| Compound | Case | Method | Remark | Result |
|---|---|---|---|---|
| amorphous In-Ga-Zn-O (In:Ga:Zn = 3:2:1) | O atom (bonded to 1 In and 2 Ga at 1.84 to 2.06 Å), defect-free, quenched sample 6 | r2SCAN with semicore states | such values missed their lab check; a learned potential made the glass | C_Q(¹⁷O) 5.60 MHz |
| amorphous In-Ga-Zn oxide (In:Ga:Zn = 2:3:1) | O atom (bonded to 3 In; 2.80 Å from the defect) at interstitial H (charge -1; as H on metal; nearest metals Ga at 1.6 Å, In at 2.0 Å, Zn at 3.0 Å, Ga at 3.1 Å and In at 3.5 Å) | r²SCAN | such values missed their lab check; a learned potential made the glass; usually not the lowest form at this charge; includes a lasting rearrangement of the glass | C_Q(¹⁷O) 4.36 MHz; η_Q 0.31 |
| amorphous In-Ga-Zn-O (In:Ga:Zn = 2:1:2) | O atom (bonded to 3 In and 1 Ga; 3.13 Å from the defect) at an O vacancy (charge +2; the missing O was bonded to 2 In and 1 Ga; nearest metals Ga at 2.0 Å, In at 2.2 Å, In at 2.5 Å, Ga at 3.3 Å and Zn at 3.6 Å) | r²SCAN | such values missed their lab check; a learned potential made the glass; includes a lasting rearrangement of the glass | C_Q(¹⁷O) 2.54 MHz; η_Q 0.64 |
| amorphous In-Ga-Zn-O (In:Ga:Zn = 1:1:2) | O atom (bonded to 4 Zn; 3.27 Å from the defect) at an O vacancy (charge 0; the missing O was bonded to 1 In, 1 Ga and 2 Zn; nearest metals Zn at 1.8 Å, In at 1.9 Å, Zn at 1.9 Å, Ga at 2.5 Å and Zn at 3.4 Å) | r²SCAN | such values missed their lab check; a learned potential made the glass | C_Q(¹⁷O) 3.18 MHz; η_Q 0.49 |
| amorphous In-Ga-Zn-O (In:Ga:Zn = 3:1:1) | O atom (bonded to 4 In; 3.99 Å from the defect) at an O vacancy holding two H (charge +2; as one H on metal and a hydroxyl; the missing O was bonded to 2 In and 1 Ga; nearest metals Ga at 1.7 Å, In at 2.3 Å, In at 2.9 Å, In at 3.3 Å and Zn at 3.4 Å) | HSE06 on r2SCAN geometries | such values missed their lab check; a learned potential made the glass; includes a lasting rearrangement of the glass | C_Q(¹⁷O) 2.95 MHz |
| amorphous In-Ga oxide (In:Ga = 2:1) | O atom (bonded to 2 In and 1 Ga; 3.53 Å from the defect) at interstitial H (charge -1; as H on metal; nearest metals Ga at 1.7 Å, In at 1.9 Å, Ga at 3.0 Å, In at 3.2 Å and In at 3.4 Å) | HSE06 on r2SCAN geometries | such values missed their lab check; a learned potential made the glass; the structure isn't a minimum in HSE06; usually not the lowest form at this charge | C_Q(¹⁷O) 4.89 MHz |
| gallium zinc oxide (amorphous, 1 Ga per 2 Zn) | O atom (bonded to 2 Ga and 1 Zn at 1.83 to 1.96 Å), defect-free, quenched sample 4 | r2SCAN with semicore states | such values missed their lab check; a learned potential made the glass | C_Q(¹⁷O) 5.61 MHz |
| amorphous In-Ga-Zn oxide (In:Ga:Zn = 1:4:1) | O atom (bonded to 1 In and 2 Ga; 2.76 Å from the defect) at an O vacancy (charge 0; the missing O was bonded to 3 Ga; nearest metals Ga at 1.4 Å, Ga at 1.7 Å, Ga at 2.4 Å, Ga at 3.5 Å and In at 3.6 Å) | LAK on r2SCAN geometries | such values missed their lab check; a learned potential made the glass | C_Q(¹⁷O) 3.24 MHz |